DFT results

When CdZn3Se3Te [Cm] is calculated with SevenNet-0 (machine-learned potential), the bulk modulus K is 47 GPa.
When Na_Mg in ilmenite MgSnO3 (1 of 8 replaced) is calculated with DFT (LDA) (remark: doubtful: it includes the strain energy of another functional's geometry), the substitution energy is 4.5 eV.